Crystal & Space group & Case & Functional & Remark & Result \\
\hline
monoclinic ZrO2 & P21/c & Co on Zr's site, charge -1, spin 2, about C1 symmetry, nucleus: O with 1 Co at 2.01 Å and 2 Zr at 2.03 to 2.04 Å, 2.01 Å from the atom with the most spin & r²SCAN on HSE06 geometries & in a test radical the isotropic part was over 25% off the all-electron value & isotropic ¹⁷O HFCC -16.0 MHz; ¹⁷O dipolar hyperfine coupling T (A∥ = a$_{iso}$ + 2T) -5.80 MHz \\
baddeleyite-type hafnia & - & Os substituting for Hf, charge +2, spin 1, about C1 symmetry, nucleus: O with 1 Os at 1.93 Å and 2 Hf at 2.17 to 2.19 Å, 1.93 Å from the atom with the most spin & PBEsol on HSE06 geometries & - & isotropic ¹⁷O HFCC -2.66 MHz; ¹⁷O dipolar hyperfine coupling T (A∥ = a$_{iso}$ + 2T) -10.4 MHz; ¹⁷O nuclear quadrupole coupling e²Qq/h -5.38 MHz; site spin magnetisation (Voronoi-cell integration) 0.196 electrons \\
sapphire (aluminum oxide) & - & Tc substituting for Al, charge 0, spin 1, about C1 symmetry, nucleus: O with 3 Al at 1.82 to 1.96 Å and 1 Tc at 2.04 Å, 2.04 Å from the atom with the most spin & PBEsol on HSE06 geometries & - & isotropic ¹⁷O HFCC -1.23 MHz; ¹⁷O dipolar hyperfine coupling T (A∥ = a$_{iso}$ + 2T) -3.74 MHz; ¹⁷O nuclear quadrupole coupling e²Qq/h 2.47 MHz; site spin magnetisation (Voronoi-cell integration) 0.052 electrons \\